MoSSe (Cm, no. 8), ultrathin sheet, layer number N = 1; vdW-DF (remark: doubtful: it includes the strain energy of another functional's geometry); ΔHf: -0.69 eV atom⁻¹
BeZn₃S₃Se (R3m, no. 160); PET-MAD-S 1.6 (machine-learned potential); ΔHf: -0.99 eV atom⁻¹
HfZr2S6 (P-3m1); PET-MAD-S 1.6 (machine-learned potential); ΔHf: -1.54 eV atom⁻¹
BaAl₄ (I4/mmm, no. 139); PET-OMAD-S (machine-learned potential); ΔHf: -0.22 eV atom⁻¹ [observed: formation enthalpy -28 kcal/mol (298 K)]